| Formula | System | Theory | Remark | Vineyard prefactor for hopping across [111̄] [THz] | Magnitude of the imaginary mode frequency at the saddle point for the hop across [111̄] [THz] |
|---|---|---|---|---|---|
| the W adatom on Si-terminated C11b WSi2(112) | top atoms shifted to the lowest form found in the cut's own cell | DFT (r2SCAN) | not checked against measurements; its lowest form is W on Si's site plus Si adatom; a lower path may exist; may depend on the cell's size; uses lower magnetic states in which it wasn't relaxed; this form of the face wouldn't be stable in equilibrium | 93 | 3.2 |